We ran HSE06 on a sodium dopant on a zirconium site (Na_{Zr}) (site 1 of 4) in Zr5Te6 (P-3m1) (1 in every 15 substituted) and found that its substitution energy is 1.5 eV.
When a sodium dopant on a niobium site (Na_{Nb}) (site 1 of 2) in monoclinic Nb6C5 (1 in every 18 substituted) is calculated with r2SCAN, the substitution energy is 3.5 eV.
We ran r2SCAN on a tin dopant on a nickel site (Sn_{Ni}) in FePt2Ni (P4/mmm) (1 in every 8 substituted) and found that its substitution energy is 0.2 eV.
We ran MACE-MPA-0 (machine-learned potential) on a lead dopant on a barium site (Pb_{Ba}) in BaSr3O4 (Cmmm) (1 in every 4 substituted) and found that its substitution energy is 2.6 eV.
When a manganese dopant on a molybdenum site (Mn_{Mo}) in Ti4MoCu3 (P4/mmm) (1 in every 4 substituted) is calculated with SOGGA11 (remark: doubtful: it includes the strain energy of another functional's geometry), the substitution energy is -0.3 eV.
When a molybdenum dopant on a niobium site (Mo_{Nb}) in Nb4FeP (P4/mcc) (1 in every 16 substituted) is calculated with r²SCAN+SOC (remark: doubtful: it includes the strain energy of another functional's geometry), the substitution energy is 0.4 eV.
We ran optB88-vdW on a mercury dopant on an aluminum site (Hg_{Al}) (site 1 of 2) in GaAl3As4 (I-42m) (1 in every 12 substituted) (remark: doubtful: it includes the strain energy of another functional's geometry) and found that its substitution energy is 2.2 eV.
We ran PBEsol on In substituting for Cu in chalcopyrite CuBSe2 (I-42d) (1 in 10) and found that its substitution energy is 2.5 eV.
We ran LDA on a molybdenum dopant on a ruthenium site (Mo_{Ru}) (next to 4 Al and 4 Ti) in Ti2Ru3IrAl2 (P4/mmm) (1 in every 12 substituted) (remark: doubtful: it includes the strain energy of another functional's geometry) and found that its substitution energy is 2.0 eV.
When Si substituting for Sb (site 2 of 3) in La2Pd3AuSb4 (C222) (1 in 12) is calculated with HSE06, the substitution energy is 0.0 eV.
When O substituting for C (next to 6 Zr) in ZrTaCSn (P-3m1) (1 in 8) is calculated with MACE-MPA-0 (machine-learned potential), the substitution energy is -2.8 eV.
When Sb substituting for Co in C15 TaCo2 (Fd-3m) (1 in 16) is calculated with PBEsol, the substitution energy is 0.6 eV.
When an antimony dopant on a ruthenium site (Sb_{Ru}) in Ru2Al3 (I4/mmm) (1 in every 10 substituted) is calculated with SCAN (remark: doubtful: it includes the strain energy of another functional's geometry), the substitution energy is 3.8 eV.
When a scandium dopant on a strontium site (Sc_{Sr}) in infinite-layer SrCuO2 (1 in every 8 substituted) is calculated with optB88-vdW (remark: doubtful: it includes the strain energy of another functional's geometry), the substitution energy is -1.5 eV.
We ran PBEsol on a tin dopant on an arsenic site (Sn_{As}) in InGa3P2As2 (Amm2) (1 in every 8 substituted) (remark: doubtful) and found that its substitution energy is 1.5 eV.
We ran PBEsol on a lead dopant on an aluminum site (Pb_{Al}) (site 1 of 5) in In2Al5As6Sb (Cm) (1 in every 10 substituted) and found that its substitution energy is 1.6 eV.